Task: estimate the r2SCAN result for KPtBi [P21/m].
Answer: mean atomic volume 30.1 Å³/atom

Task: estimate the r2SCAN result for Cu3HfTa3O11 [C2/c].
Answer: mean atomic volume 11.9 Å³/atom

Q: What does r2SCAN+rVV10 give for CdInPS [R3m]?
A: The mean atomic volume is 25.3 Å³/atom.

Q: What does HSE06 give for Cs4TlPb2BiO6 [R3m]?
A: The mean atomic volume is 28.0 Å³/atom.

Task: estimate the r2SCAN result for Ag3In8Ga [Pm-3m].
Answer: mean atomic volume 24.3 Å³/atom

Q: What does r2SCAN give for HfTa3Nb4 [Im-3m]?
A: The mean atomic volume is 18.5 Å³/atom.

Q: What does r2SCAN give for Bi2Mg4O9 [P-3c1]?
A: The mean atomic volume is 11.5 Å³/atom.

Task: estimate the PBEsol result for Sc2ZrC4 [P4/mmm].
Answer: mean atomic volume 11.7 Å³/atom

Q: What does r2SCAN+rVV10 give for Mo4Te5Se3 [R3m]?
A: The mean atomic volume is 23.9 Å³/atom.

Task: estimate the r2SCAN result for RbB4N4 [P-6m2].
Answer: mean atomic volume 19.9 Å³/atom

Q: What does r2SCAN give for LaBiO2Se [Cmcm]?
A: The mean atomic volume is 19.5 Å³/atom.

Q: What does r2SCAN give for Na3Au2InO4 [I222]?
A: The mean atomic volume is 16.9 Å³/atom.